Simulation summary

| compound | space group | method | result |
|---|---|---|---|
| MgCr2O(PO4)2 | No. 62 | r2SCAN+U | hole mass (along b) 2.7 m_e |
| ZrRuI6 | No. 157 | r2SCAN+rVV10 | hole mass (in the ab plane) 6.6 m_e; hole mass (along c) 17 m_e |
| Tl2PbMnCl6 | P-1 | r2SCAN+U+rVV10 | hole mass (at 3° from b) 1.4 m_e; hole mass (at 28° from [110]) 2.2 m_e; hole mass (at 6° from the normal to the ab plane) 6.3 m_e |
| KErIn2Br6 | R3 | r2SCAN+rVV10 | hole mass (in the ab plane) 3.6 m_e; hole mass (along c) 3.1 m_e |